1. hydroxylated α-Al2O3(0001), with 15.3 bridging OH per nm², band of the O-H stretch of OH bonded to two Al (the lower in wavenumber of 2 such; 3 modes per cell) at the reacting site before the step Ru(dmbd)(CO)3 → Ru(dmbd)(CO)2* + CO (dmbd = 2,3-dimethylbutadiene), 1.4 nm² cell: PBEsol mean length of the stretching bonds 0.973 Å
2. amorphous Si4O5N2 network, reaction Si-N + HCl → Si-Cl + H-N of one molecule with one Si-N bond, attack on Si bonded to 2 O and 2 N, at one 1.75 Å bond chosen for a low-energy TS, the leaving N linking 3 Si with angles of 115° and 129° to that bond: r²SCAN+rVV10 (remark: a learned potential made the glass; the attacked bond doesn't fully break) zero-point correction to the reaction energy (from the free gas and the empty glass) 0.16 eV
3. layered hexagonal GaN co-doped with 4.17 cat% Zn and 4.17 cat% Ge, held flat, zero external stress, random alloy modelled by one Ga44Zn2Ge2N48 SQS: r²SCAN+rVV10 (remark: not checked against measurements) lattice constant a 3.301 Å, lattice constant c 4.709 Å
4. OsAl [Pm-3m], free-standing 0.83 nm diameter [100] nanowire, 12 atoms per repeat, as Al6Os6: r2SCAN (remark: magnetic here, unlike the bulk, perhaps spuriously) mean change in bond length on relaxing from the ideal cut 0.2 %, largest distance between nuclei across the wire 7.1 Å
5. 4-layer GaSe with AbbA BccB CaaC BccB stacking, stacking order: bottom → top, anions: uppercase: LDA (remark: not checked against measurements; the LDA lacks long-range dispersion) interlayer binding energy (per interface) 8.88 meV/Å²
6. Ga-on-Si substitution near the SiO2/polar Al0.25Ga0.75N interfaces, 2.3 Å into the amorphous SiO2 from interface 1, the metal face, (0001), of Al0.25Ga0.75N against SiO2, at a site bonded to 4 O, Fermi level at the VBM of Al0.25Ga0.75N, against α-Ga and Si: r2SCAN (remark: one site in one model; not checked against measurements) formation energy (charge -1) 5.20 eV
7. gaseous SiFI, name: fluoroiodosilylene: binary-encounter-Bethe (BEB) theory on G0W0 levels//ωB97X-D3(BJ) (remark: this method missed its lab check) peak total electron-impact ionization cross section 9.67 Å²
8. Si(100)-(2×1), with one OH and one H on each dimer, and every OH on the same side of the row, band of the bend of SiH bonded to three Si (2 modes per cell) at the reacting site before the step O-H* + HfCl4 → O-HfCl3* + HCl, 1.2 nm² cell: rev-vdW-DF2 (remark: not checked against measurements) infrared intensity (per cell, field normal to the surface) 0.9 km/mol
9. NH2/H-terminated GaN(10-10) (NH2 on every top Ga, H on every top N) with 4.1 NH2 nm⁻² exchanged for Br, reaction NH2(surface) + 1/2 Br2(g) → Br(surface) + 1/2 N2(g) + H2(g), surface unit cell of 0.99 nm²: RPBE//r²SCAN+rVV10 (remark: not checked against measurements) mean reaction energy (from zero up to this coverage) -0.64 eV
10. an O vacancy with added H near the interface of orthorhombic HfO2(100) on amorphous SiO2, 0.3 Å into the orthorhombic HfO2 from interface 1: HSE06 (remark: one site in one model; a metastable level; the passivant doesn't stay bonded at the defect; includes a wider rearrangement of the stack; its depth differs with its charge; this method missed its lab check) transition level above valence band of orthorhombic HfO2 (0/-1) 3.49 eV
11. Ir(111), with a quarter layer of O in fcc hollows (2×2), band of the antisymmetric C-H stretch of CH3 bonded to C (2 modes per cell) at the reacting site after the step Ru(EtCp)2 → C14H17Ru* + H* (Ru(EtCp)2 dissociates at a C-H bond of an ethyl's CH3), 1.0 nm² supercell: rev-vdW-DF2 (remark: such values missed their lab check in r2SCAN+rVV10; the product may have lower forms) harmonic wavenumber (intensity-weighted mean) 2998 cm-1
12. cubic cadmium telluride, point defect Mg_Cd, Δμ_i = 0 for all elements, relative to the elemental phases: r²SCAN+rVV10 with HSE06 band edges (remark: not checked against measurements) formation energy with Fermi level in mid gap -1.00 eV, most stable charge with Fermi level in mid gap 0.00 e
13. gas-phase ligand exchange between Ti(CH3)2I2 and Al(CH3)3 to form Ti(CH3)3I and Al(CH3)2I: ωB97X-D3(BJ) Ti-C distance (new bond in the first product) 2.04 Å, Ti-C Mayer bond order (new bond in the first product) 1.15, Hirshfeld charge on the Ti in the first product 0.47 e, Al-I distance (new bond in the second product) 2.47 Å, Al-I Mayer bond order (new bond in the second product) 1.13, Hirshfeld charge on the Al in the second product 0.53 e
14. layer of atomic O on the Si/Ti-terminated C54-TiSi2(131) surface, axes a < b < c, 5.4 O atoms/nm²: BEEF-vdW on rescaled rev-vdW-DF2 geometries (remark: the same calculation in rev-vdW-DF2 missed its lab check on pure metals) mean adsorption energy per O atom (O taken from gaseous H2O minus H2, negative if exothermic) -1.58 eV
15. hydroxylated α-cristobalite SiO2(101) (single silanols, 4.9 OH/nm²), band of the rock of CH2 bonded to two C (the lower in wavenumber of 2 such; one mode per cell) at the reacting site after the step Ru(chd)(CO)3 → Ru(chd)(CO)2* + CO (chd = 1,3-cyclohexadiene), 1.6 nm² supercell: PBEsol (remark: such values missed their lab check in r2SCAN+rVV10; the product may have lower forms) harmonic wavenumber 778 cm-1
16. interstitial Tl in p-OSG (SiCOH), CH3/Si = 2/3, q = +2, ensemble mean over amorphous models, lowest-energy site in each: r2SCAN (remark: this method missed its lab check; the glass is a bond-switching model) distance from Tl to its nearest atom 2.73 Å
17. InGaZnO4 [P2/m], N on O's site next to Sn on Ga's site, with its cations ordered, on the O site with 2 Ga + 2 Zn neighbours at a mean 2.03 Å, net spin 1 μB at charge +3 and 0 μB at charge +2: HISS + one-dimensional multiphonon theory with HSE06 coupling (remark: one charge is never the lowest (negative U); the pair isn't bound at some charges; other routes probably dominate; such values missed their lab check badly, and real capture can be far faster) direct multiphonon capture cross-section at 300 K (electron capture at charge +3) 2.2e-17 cm²
18. amorphous oxide of In and Zn in the atomic ratio 1:3, H atom (of a hydroxyl; nearest O at 0.974 and 2.15 Å; its O has Zn at 2.05 Å (which has 4 O), In at 2.23 Å (6 O), In at 2.27 Å (4 O)) at interstitial H (charge -1; as a hydroxyl; nearest metals In at 2.6 Å, Zn at 2.7 Å, In at 2.7 Å, Zn at 2.9 Å and Zn at 2.9 Å): LAK on r²SCAN geometries (remark: such values missed their lab check, which had only other elements; a learned potential made the glass; it may ionize in a larger cell; metals trap two of the electrons, and in HSE06 such forms are almost never as stable as charge +1; includes a lasting rearrangement of the glass) quadrupole coupling C_Q of ²H 0.274 MHz, field-gradient asymmetry η 0.02
19. Si2N2O [Cmc21], B on Si's site next to P on Si's site, in its lowest form at each charge: HSE06 (remark: the pair may not be bound; it may have changed its form; not checked against measurements) transition level above the valence band top at -2% biaxial strain in the (001) plane (0/-2) 5.422 eV
20. a-HfO2 with F coverage of 6.7 nm⁻², surface Hf atom (bonded to 3 O and 3 F, and to P of the adsorbate; 2.7 Å below the adsorbate-free surface's top heavy atom) beside intact adsorbed PH3, coverage 0.84 × 10¹⁴ cm⁻²: r²SCAN+rVV10 (remark: one small patch, and a learned potential made the glass; the surface is metastable, as it has a lower form; a bond of the surface opens) shortest bond length Hf-O 1.96 Å, longest bond length Hf-O 2.03 Å, shortest bond length Hf-F 2.21 Å, longest bond length Hf-F 2.26 Å, bond length Hf-P (to the adsorbate) 2.83 Å
21. amorphous oxide of In and Ga in the atomic ratio 2:1, O atom (bonded to 3 In and 1 Ga at 2.13 to 2.19 Å), sample 8, generated by quenching, no defect introduced: LAK on r²SCAN geometries (remark: such values missed their lab check; a learned potential made the glass; the sign means little, as η is near 1) quadrupole coupling C_Q of ¹⁷O 3.23 MHz
22. gas-phase ligand exchange between WH3Cl2 and AlH3 to form WH4Cl and AlH2Cl: transition-state theory with Eckart tunneling on PW6B95-D3(BJ)//ωB97X-D3(BJ) (remark: not checked against measurements; in ωB97M-V at 300 °C it's limited by collisions, so only an upper bound; one step's saddle wasn't found in DFT; part of the path wasn't followed, so the barrier may be higher; overstated, as the saddle lies below the reactants; the pair may be trapped as a complex; strong spin-orbit coupling is left out) log10 of the rate constant in cm³ molecule⁻¹ s⁻¹ (100 °C, high-pressure limit) -9.4, log10 of the rate constant in cm³ molecule⁻¹ s⁻¹ (200 °C, high-pressure limit) -9.3, log10 of the rate constant in cm³ molecule⁻¹ s⁻¹ (300 °C, high-pressure limit) -9.3, log10 of the rate constant in cm³ molecule⁻¹ s⁻¹ (400 °C, high-pressure limit) -9.3
23. Mg at the Σ9 (114)[1-10] symmetric tilt grain boundary in fcc Rh, substituting for Rh, 3.26 solute atoms per nm²: LAK + Landauer transport (remark: the same calculation in r2SCAN missed its lab check on pure metals' clean boundaries; may not be converged) specific resistance added to the clean boundary's 0.193 fΩ m², specific resistance 0.592 fΩ m², mean electron reflection probability 58.6 %, Landauer conductance per area 0.9898 ×10¹⁵ S/m²
24. vanadium nitride [P-6m2], vacancy-mediated Mg diffusion, substitutional on the V site, paired with a V vacancy, chemical potentials limited by the elemental phases or spontaneous vacancy formation, competing compounds neglected: optB86b-vdW on r²SCAN geometries (remark: the same calculation in r2SCAN missed its lab check; a structure wasn't relaxed in its final electronic state; diffusion in real samples may be far faster) activation energy of diffusion with equilibrium vacancies (V-rich) 6.69 eV, activation energy of diffusion with equilibrium vacancies (N-rich) 3.95 eV
25. N3Nb4 [I4/mmm], point defect Ti_Nb, most stable of the symmetry-inequivalent sites, chemical-potential limits from the pure elements or the onset of spontaneous vacancies, other compounds neglected: optB86b-vdW on r²SCAN geometries (remark: not checked against measurements) solution energy (Nb-rich, Ti from bulk Ti) -1.18 eV, solution energy (N-rich, Ti from bulk Ti) -3.19 eV
26. the reaction CH2NC* → CH2* + CN* on Ni/Si-terminated NiSi(111): harmonic transition-state theory on RPBE//rev-vdW-DF2 (remark: the surface itself rearranges) log10 of the backward rate constant in s⁻¹ (300 °C, per site at unit coverages) -1.3
27. MgSe2Zn [P-4m2], point defect Fe_Zn, ordered alloy: r²SCAN+rVV10 with HSE06 band edges (remark: this method missed its lab check on levels) zero phonon line (electron capture at charge +1) 1.89 eV, relaxation energy (electron capture at charge +1) 0.28 eV, mean phonon energy (electron capture at charge +1) 30 meV, lower bound on the Huang Rhys factor (electron capture at charge +1) 9.1, classical barrier to nonradiative capture (electron capture at charge +1) 2.36 eV, emission width at 300 K (electron capture at charge +1) 0.30 eV
28. first activated complex in the rupture of the Si–N bond of Si(OH)3–NH2 (a cluster mimicking silicon nitride) by HF2⁻ in aqueous medium, 2 further explicit waters, etchant at 1 mol/L, associative path; at this point: Si-F forms: B3LYP-D4/C-PCM Si-N distance (bond to the leaving group) 1.872 Å, magnitude of the imaginary frequency 131 cm-1, Si-F distance (forming bond) 2.439 Å, angle between the forming bond and the bond to the leaving group 169 degrees
29. carbon [Fd-3m], B_C-Sn_C associate, 0 charge state, S = 1/2, near-C3v symmetry: DD-PBE0 on HSE06 geometries net spin on all the B atoms 0.35 electrons, net spin on all the C atoms 0.49 electrons, net spin on all the Sn atoms 0.16 electrons
30. amorphous La2Hf2O7 network, reaction La-O + NH3 → La-NH2 + H-O of one molecule with one La-O bond, one representative 2.55 Å bond, the attacked lanthanum having 8 O neighbours and the leaving O having 1 Hf and 3 La neighbours at 90°, 102° and 103° from the bond, at the transition state: r²SCAN+rVV10 (remark: a learned potential made the glass; other bonds change too; a higher saddle may lie on the way) Bader charge of the attacked La 2.14 e, Bader charge of the leaving O -1.36 e, Bader charge of the molecule's N -1.57 e, Bader charge of the transferred H 0.61 e
31. amorphous 2:1:2 indium-gallium-zinc oxide, O atom (bonded to 4 Zn; 3.59 Å from the defect) at an O vacancy (charge 0; the missing O was bonded to 1 Ga and 3 Zn; nearest metals Zn at 1.2 Å, Ga at 1.9 Å, Zn at 2.3 Å, Zn at 2.6 Å and Zn at 3.6 Å): r2SCAN (remark: not checked against measurements; a learned potential made the glass; with the core hole its sign may differ) initial-state O 1s binding-energy shift (relative to its element's mean in the defect-free film) 0.21 eV, initial-state O 1s binding-energy shift (relative to the same atom without the defect) 0.06 eV
32. C-type yttrium oxide, Ca_Y-Si_Y associate, charge -1, spin 1/2, on the Y site with 6 O at a mean 2.28 Å and the Y site with 6 O at a mean 2.28 Å, about C1 symmetry, nucleus: O with 4 Y at 2.21 to 2.30 Å, 4.18 Å from the atom with the most spin: r²SCAN on HSE06 geometries (remark: this charge is never the stable one; in a test radical the isotropic part was over 25% off the all-electron value) isotropic ¹⁷O hyperfine coupling a -16.0 MHz, axial ¹⁷O hyperfine coupling b (A∥ = a + 2b) -3.04 MHz